Simulation summary

When the point defect V_Hf⁰ in HfNi7As2 (I4/mmm, #139) (50-atom host supercell) is calculated with r²SCAN, the electronic density of states near the Fermi level (within about 0.4 eV) is 0.507 states/eV per atom.
When the point defect Zr_Hf in HfTi4C2N3 (I4mm, #107) (1 out of 5) is calculated with GGA-PBEsol, the electronic density of states near the Fermi level (within about 0.4 eV) is 0.315 states/eV per atom.
When the point defect V_Sn⁰ (site 1 of 2) in GeSi3C3Sn (P3m1, #156) (48-atom host supercell) is calculated with r2SCAN+SOC, the electronic density of states near the Fermi level (within about 0.4 eV) is 0.138 states/eV per atom.
When AgCu2I4 (P-42m, #111) is calculated with r2SCAN-L, the electronic density of states near the Fermi level (within about 0.4 eV) is 0.831 states/eV per atom.
We ran HSE03 on the point defect Al_i⁰ in Sc2AgAl2 (P4/mbm, #127) (30-atom host supercell) and found that its electronic density of states near the Fermi level (within about 0.4 eV) is 0.487 states/eV per atom.
When the point defect Pt_Cu (site 2 of 3) in Co3Ag2Cu3 (P3m1, #156) (16.7% Pt doping) is calculated with r²SCAN, the electronic density of states near the Fermi level (within about 0.4 eV) is 0.560 states/eV per atom, the spin polarization near the Fermi level is -50.50 %, the net spin magnetic moment per cell is 11.35 μ_B and the highest spin moment of any atom is 2.043 μ_B.
We ran r2SCAN+SOC on the point defect Zn_Si⁰ in BaZn2GeSi (I4mm, #107) (25-atom host supercell) and found that its electronic density of states near the Fermi level (within about 0.4 eV) is 0.212 states/eV per atom.
When the point defect Zn_Cu in rhombohedral LaCuO3 (1 out of 8) is calculated with r²SCAN, the electronic density of states near the Fermi level (within about 0.4 eV) is 0.239 states/eV per atom.